Calculated properties

With HSE06, we obtain for platinum substituting for gallium (PtGa) in AsGa (charge +1, spin 1, about Cs symmetry, nucleus: Pt with 4 As at 2.42 to 2.44 Å, part of the defect and with the most spin) (remark: transition-metal guests' couplings missed their lab check; the ground state is unsure; sensitive to the k-mesh; much of the isotropic part may be the PAW potential's error; the orbital term is left out, and may be large) a smallest-magnitude principal ¹⁹⁵Pt HFCC of -342 MHz, a ¹⁹⁵Pt hyperfine A-tensor eigenvalue of intermediate magnitude of -426 MHz, a largest-magnitude principal value of the ¹⁹⁵Pt hyperfine tensor of -685 MHz and a core-polarization contribution to the isotropic ¹⁹⁵Pt hyperfine coupling of -389 MHz.